PBE run on Fe1 Li1 P1 (#129), (1 0 0) facet, film thickness 3.7 Å (remark: doubtful) finished: surface formation energy = 1.57 J m-2